Simulation summary

Crystal; Space group; Case; Method; Transverse wave speed c_T in a polycrystalline solid [km s⁻¹]; θ_D^el [K]
intermetallic Nb3Cu; #65; at the lattice parameters of V3Cu; DFT-PBEsol; 3.454; 498.9
BaSrCaPbSe4; #1; -; PET-MAD-S 1.6+D3(BJ) (machine-learned potential); 2.338; 248.1
calcium arsenide CaAs4; #14; -; DFT-PBEsol; 1.869; 209.1
Cr3HfCN3; #123; -; DFT-HSE06; 4.988; 760.9